Computed values

| Formula | Space group | System | Theory | Remark | Result |
|---|---|---|---|---|---|
| amorphous In-Ga-Zn oxide (In:Ga:Zn = 10:1:1) | - | O atom (bonded to 3 In and 1 Zn; 2.75 Å from the defect) at an O vacancy holding one H (charge +1; as H on metal; the missing O was bonded to 3 In and 1 Zn; nearest metals In at 2.1 Å, In at 2.2 Å, Zn at 2.4 Å, In at 2.8 Å and In at 3.4 Å) | HSE06 on r²SCAN geometries | such values missed their lab check; a learned potential made the glass | ¹⁷O C_Q 2.01 MHz |
| w-GaN:(Be,O) with Be substituting 8.33% of cations and O substituting 8.33% of anions | - | stress-free, one quasi-random Ga44Be4N44O4 cell, single domain | r²SCAN+rVV10 | - | e33^clamped-ion -0.83 C m⁻²; ion-relaxation contribution to e33 1.78 C m⁻²; frozen-ion elastic constant C33 465 GPa |
| Si–H bond-breaking reaction of the model silicon cluster SiH₂(SiH₃)-H with water in the aqueous phase | - | 3 further explicit waters, in pure water, direct path with no adduct | LC-ωPBE-D3(BJ)/SMD//B3LYP-D4 | this method missed its lab check; the change with temperature is unreliable | log10(k_Eyring/s⁻¹) per bond at 80 °C in pure water -7.3; log10(k_Eyring/s⁻¹) per bond at 160 °C in pure water -5.1 |
| vacant oxygen site to which H and F have been added near the boundary between an amorphous SiO₂ film and the underlying amorphous InGaZnO₄ (model #2) | - | 0.5 Å into the amorphous InGaZnO4 from interface 1 | DFT-r2SCAN | one site in one model; includes a wider rearrangement of the stack; a lower structure may be missing; not checked against measurements | passivation energy relative to H₂ and F₂ molecular reservoirs (negative = exothermic), EF at midgap of amorphous InGaZnO₄ -5.68 eV; passivation reaction energy (negative if exothermic) from HF (Fermi level at mid-gap of amorphous InGaZnO4) -2.87 eV |
| gas-phase ion-pair formation e⁻ + AlMeBr → AlBr⁺ + CH3⁻ + e⁻ | - | - | PBE0-D3(BJ)//ωB97X-D3(BJ) | not checked against measurements | thermochemical threshold at 0 K 10.60 eV |
| pair of neutral Ba and Bi atoms in vacuum | - | lowest electronic state found, relative to the separate atoms | scalar-relativistic MP2 | not checked against measurements; lacks spin-orbit coupling, which matters here | interatomic potential at 1.2 Å 182.4 eV; interatomic potential at 1.3 Å 126.4 eV; interatomic potential at 1.4 Å 88.71 eV; interatomic potential at 1.5 Å 62.57 eV; interatomic potential at 1.6 Å 44.14 eV; interatomic potential at 1.8 Å 21.76 eV |
| Ru-site Ti in amorphous Ru₃₇Ta₃₇N₂₆ | - | mean over sites | DFT-r2SCAN | not checked against measurements; a learned potential made the glass; only 1 site gave a value; sites were chosen for an easy hop of the host's atom | vacancy-mediated migration barrier into an adjacent Ru vacancy 0.74 eV |
| a free-standing (101) film of 2 cation layers cut from tetragonal (P42/nmc) Hf0.5Zr0.5O2 | - | indexed on a 3.6 × 3.6 × 5.2 Å cell, Hf and Zr in alternate planes, with 4 × (O replaced by 2 F) on each face per 45 Å² cell | HSE06 on r²SCAN+rVV10 geometries | not checked against measurements; the film left that phase as it relaxed, and what it became depends on the search; the phase may yet survive in DFT | excess energy normalised to surface area, averaged over both sides, taking the crystal and free HF and H₂O at 0 K as zero -1.162 J/m2; E − E_ref (ref.: bulk monoclinic P21/c with isolated HF and H₂O at 0 K) -692.6 meV per cation; ΔE per O → 2 F exchange vs. the bare slab (HF in, H₂O out, negative if favorable) -1.606 eV; absolute difference in E_vac between the top and bottom surfaces 0.00 eV |
| TiSi | Pnma | (201) surface, outer planes as cut: Si/TiSi/Ti/Ti at depths of 0.0/0.6/1.2/1.3 Å, axes: 6.5 × 3.6 × 5.0 Å | r²SCAN+rVV10//rev-vdW-DF2 | not checked against measurements | surface energy per unit area 2.70 J/m2 |
| TiSi2 | Fddd | Li migration by the interstitial mechanism, axes a < b < c | DFT-r2SCAN | not checked against measurements | migration energy along [110] 0.39 eV; Em (3D) 0.63 eV; solution energy at the highest saddle point, relative to bulk Li 2.84 eV |
| gas-phase dissociative electron attachment e⁻ + 1,4-C6H4F2 → C6H3F2 (SMILES Fc1[c]cc(F)cc1) + H⁻ | - | parent molecule: 1,4-difluorobenzene | ωB97M-V//ωB97X-D3(BJ) | not checked against measurements | thermochemical threshold at 0 K 4.19 eV |
| MoSi2-type Zr₂Pd | I4/mmm, #139 | r2SCAN structure | LAK | - | ballistic conductance per unit area across the (001) plane 0.521 ×10¹⁵ S/m²; ballistic conductance per unit area across the (100) plane 0.605 ×10¹⁵ S/m²; ballistic conductance per unit area across the (110) plane 0.595 ×10¹⁵ S/m²; ballistic conductance per unit area across the (101) plane 0.599 ×10¹⁵ S/m²; ballistic conductance per unit area across the (111) plane 0.592 ×10¹⁵ S/m² |
| Sc adatom on Al/Sc-terminated C15 Al2Sc(110) | - | ideal cut, lowest-energy termination | RPBE | the same calculation in r2SCAN missed its lab check on pure metals' adatoms; its lowest form is Sc on Al's site plus Al adatom; no saddle was resolved above the path's highest minimum; the saddle point is unconfirmed; uses lower magnetic states in which it wasn't relaxed; this ideal face wouldn't be stable in equilibrium | migration barrier along [-110] 1.71 eV; diffusion activation energy Q = E_f + Em along [-110], stoichiometric crystal at 300 °C 2.24 eV; barrier height for diffusion in the [-110] direction (lowest metastable state on the path taken as zero) 1.27 eV |
| the reaction SiH3Cl* → SiH2Cl* + H* on Si-terminated ZrSi2(021) (axes c < a < b) | - | - | harmonic transition-state theory on optB88-vdW//rev-vdW-DF2 | the same calculation in rev-vdW-DF2 missed its lab check on barriers; DFT didn't follow the whole path | lg(k_fwd/s⁻¹) at 200 °C 9.1; lg(k_fwd/s⁻¹) at 300 °C 9.7; lg(k_fwd/s⁻¹) at 400 °C 10.0; log10 of the site-normalized backward rate constant in s⁻¹ at unit coverages, 300 °C 0.0; log10 of the reaction probability per gas-surface collision at 300 °C -2.0 |
| In impurity in the Σ17 (410)/[001] symmetrical tilt grain boundary of fcc Cu | - | one solute atom per 0.79 nm² | DFT-r2SCAN | not checked against measurements | FS segregation energy with the solute in its most stable site on either fracture surface, substitutional site in bulk Cu as zero (negative = bound) -1.34 eV |
| gas-phase fragmentation of the ReH anion to H⁻ and neutral Re | - | - | ωB97M-V//ωB97X-D3(BJ) | not checked against measurements | 0 K dissociation energy 2.08 eV |